A Bi-on-Ta substitution (Bi_Ta) in Ta-Pd compound TaPd2 [Immm] (1 out of 9) was studied in BEEF-vdW, where its N(E) within ~0.4 eV of E_F equals 0.671 states/eV per atom.
the Mo-Cu-Al compound MoCuAl2 [P4/mmm] was studied in HSE06 hybrid DFT, where its N(E) within ~0.4 eV of E_F equals 0.239 states/eV per atom, its near-E_F spin polarization equals 29.38 %, its modulus of rigidity (Hill average) equals 98.51 GPa, its Hill-averaged Young's modulus equals 244.4 GPa, its C11 equals 270.5 GPa and its C12 equals 91.27 GPa.
Ca substituting for Y (15-fold site) in Y5AgZn2 [Fmmm] (1 in 20) was studied in HSE06 hybrid DFT, where its N(E) within ~0.4 eV of E_F equals 0.824 states/eV per atom.
P substituting for Si (next to 2 C) in Si4C [I41/amd] (1 in 40) was studied in r2SCAN+SOC, where its N(E) within ~0.4 eV of E_F equals 0.102 states/eV per atom.
Within HSEsol, O substituting for C (next to 3 Hf and 3 Nb) in HfTaNb2C4 [R3m] (1 in 16) is found to have a N(E) within ~0.4 eV of E_F of 0.228 states/eV per atom.
A neutral Mg vacancy (V_Mg) in Mg-La-Pt compound Mg2LaPt2 [P4/mmm] (30 atoms/cell) was studied in r2SCAN meta-GGA, where its N(E) within ~0.4 eV of E_F equals 0.489 states/eV per atom.
Within HSE06 hybrid DFT, a Si-on-Te substitution (Si_Te) (next to 2 Cu and 2 Ge) in copper germanium telluride [Cm] (1 out of 15) is found to have a N(E) within ~0.4 eV of E_F of 0.186 states/eV per atom.
A Mo-on-Zr substitution (Mo_Zr) (8-fold site) in Zr-Pt compound Zr5Pt3 [P63/mcm] (1 out of 20) was studied in r2SCAN+rVV10+SOC, where its N(E) within ~0.4 eV of E_F equals 0.837 states/eV per atom.